DFT results

| Formula | Case | Functional | Remark | Quadrupole coupling C_Q of ¹⁷O [MHz] |
|---|---|---|---|---|
| a-InGaZnO4 model prepared by cooling at 3 K/ps | O atom (bonded to 3 In and 1 Ga; 3.85 Å from the defect) at an O vacancy holding one H (charge -1; as H on metal; the missing O was bonded to 1 In, 1 Ga and 1 Zn; nearest metals Zn at 1.7 Å, In at 2.0 Å, Ga at 2.6 Å, Ga at 3.4 Å and Ga at 3.6 Å) | LAK on r2SCAN geometries | such values missed their lab check; a learned potential made the glass; metals trap two of the electrons, and in HSE06 such forms are almost never as stable as charge +1 | 1.73 |
| amorphous In-Ga-Zn-O (In:Ga:Zn = 10:1:1) | O atom (bonded to 4 In at 2.14 to 2.28 Å), defect-free, quenched sample 6 | HSE06 on r2SCAN geometries | such values missed their lab check; a learned potential made the glass | 3.77 |